Calculated properties

formula, case, theory, remark, Si–Br distance between the reacting atoms in the transition state [angstrom], Ti–O distance between the reacting atoms in the transition state [angstrom], Si–O distance between the reacting atoms in the transition state [angstrom], Ti–Br distance between the reacting atoms in the transition state [angstrom]
"methylated a-SiO2 representing SiOCH, with surface densities of 2.8 nm⁻² for Si-CH3 and 1.4 nm⁻² for OH", "reaction O-[C3H9Si]* + TiBr4 → O-TiBr3* + [C3H9Si]Br at a full inhibitor layer of (dimethylamino)trimethylsilane (bound by SiMe3(NMe2) + H* → SiC3H9* + C2H7N; 0.7 per nm²), supercell area of 1.45 nm²", r²SCAN+rVV10, one patch of a glass that a learned potential made; the slab may have a lower form, 2.75, 2.01, 2.14, 2.56